DFT results

Boltzmann equation in r²SCAN gives KGeH3 (space group Pnma) (temperature: 300) a mean relative spectral width of the phonon modes at 300 K from Boltzmann transport theory at the r²SCAN level of 9.72 %.
Boltzmann equation in r²SCAN gives K3LiGeO4 (space group #14) (temperature: 300) a mean relative spectral width of the phonon modes at 300 K from Boltzmann transport theory at the r²SCAN level of 5.40 % and a coherence fraction κ_C/(κ_P + κ_C) at 300 K from r2SCAN BTE calculations of 51.00 %.
Boltzmann equation in r²SCAN predicts that Y4Mg3In14Sn3N24 (space group #143) (temperature: 300, grain: 50) has a mean relative spectral width of the phonon modes at 300 K from Boltzmann transport theory at the r²SCAN level of 0.60 %, a coherence fraction κ_C/(κ_P + κ_C) at 300 K from r2SCAN BTE calculations of 2.00 % and an average lattice thermal conductivity at 300 K for a grain size of 50 nm (r2SCAN) of 4.8 W m⁻¹ K⁻¹.
Boltzmann equation in r²SCAN gives GdLuO3 (space group #148) (temperature: 300) a mean relative spectral width of the phonon modes at 300 K from Boltzmann transport theory at the r²SCAN level of 1.97 % and a coherence fraction κ_C/(κ_P + κ_C) at 300 K from r2SCAN BTE calculations of 2.62 %.
Boltzmann equation in r²SCAN predicts that KP3 (space group #1) (temperature: 300) has a mean relative spectral width of the phonon modes at 300 K from Boltzmann transport theory at the r²SCAN level of 9.66 %.
Boltzmann equation in r²SCAN predicts that K4ZnSeS2 (space group #4) has a mean relative spectral width of the phonon modes at 300 K from Boltzmann transport theory at the r²SCAN level of 11.30 %.
Boltzmann equation in r²SCAN predicts that TlSc3Te5 (space group #12) (temperature: 300) has a mean relative spectral width of the phonon modes at 300 K from Boltzmann transport theory at the r²SCAN level of 6.48 % and a coherence fraction κ_C/(κ_P + κ_C) at 300 K from r2SCAN BTE calculations of 39.90 %.
Boltzmann equation in r²SCAN predicts that Be3CoS4 (space group I-42m) (temperature: 300) has a mean relative spectral width of the phonon modes at 300 K from Boltzmann transport theory at the r²SCAN level of 0.37 % and a coherence fraction κ_C/(κ_P + κ_C) at 300 K from r2SCAN BTE calculations of 0.31 %.
Boltzmann equation in r²SCAN predicts that ZnV4Se8 (space group #216) (temperature: 300) has a mean relative spectral width of the phonon modes at 300 K from Boltzmann transport theory at the r²SCAN level of 0.97 % and a coherence fraction κ_C/(κ_P + κ_C) at 300 K from r2SCAN BTE calculations of 1.56 %.
Boltzmann equation in r²SCAN+rVV10 gives ordered Mg0.25Hg0.75Te (space group #121) (temperature: 300) a mean relative spectral width of the phonon modes at 300 K from Boltzmann transport theory at the r²SCAN level of 8.91 %.
Boltzmann equation in r²SCAN+rVV10 gives KNaAl2Sb8 (space group #6) a mean relative spectral width of the phonon modes at 300 K from Boltzmann transport theory at the r²SCAN level of 13.71 %.
Boltzmann equation in r²SCAN gives Cu2Be9SnTe12 (space group P-42m) (temperature: 300) a mean relative spectral width of the phonon modes at 300 K from Boltzmann transport theory at the r²SCAN level of 0.60 % and a coherence fraction κ_C/(κ_P + κ_C) at 300 K from r2SCAN BTE calculations of 5.00 %.
Boltzmann equation in r²SCAN predicts that Li2ZnCl4 (space group Fd-3m) (temperature: 300) has a mean relative spectral width of the phonon modes at 300 K from Boltzmann transport theory at the r²SCAN level of 9.60 %.
Boltzmann equation in r²SCAN predicts that Ti5V2O13 (space group #2) (temperature: 300) has a mean relative spectral width of the phonon modes at 300 K from Boltzmann transport theory at the r²SCAN level of 3.66 % and a coherence fraction κ_C/(κ_P + κ_C) at 300 K from r2SCAN BTE calculations of 31.80 %.
Boltzmann equation in r²SCAN+rVV10 predicts that PbInSeI (space group Pmn21) has a mean relative spectral width of the phonon modes at 300 K from Boltzmann transport theory at the r²SCAN level of 11.20 %.
Boltzmann equation in r²SCAN predicts that RbAu3S2 (space group #164) (temperature: 300) has a mean relative spectral width of the phonon modes at 300 K from Boltzmann transport theory at the r²SCAN level of 9.35 %.
Boltzmann equation in r²SCAN+rVV10 predicts that Tl3PbZrTe4I (space group #15) has a mean relative spectral width of the phonon modes at 300 K from Boltzmann transport theory at the r²SCAN level of 10.29 %.
Boltzmann equation in r²SCAN predicts that Cs5ScWO4(BO3)2 (space group #4) (temperature: 300) has a mean relative spectral width of the phonon modes at 300 K from Boltzmann transport theory at the r²SCAN level of 25.53 %.
Boltzmann equation in r²SCAN+rVV10 gives SrPb4Se5 (space group P4/mmm) a mean relative spectral width of the phonon modes at 300 K from Boltzmann transport theory at the r²SCAN level of 8.51 %.
Boltzmann equation in r²SCAN predicts that AlCrP2O2N4 (space group Cm) (temperature: 300, grain: 20) has a mean relative spectral width of the phonon modes at 300 K from Boltzmann transport theory at the r²SCAN level of 0.45 % and a coherence fraction κ_C/(κ_P + κ_C) at 300 K from r2SCAN BTE calculations of 0.29 %.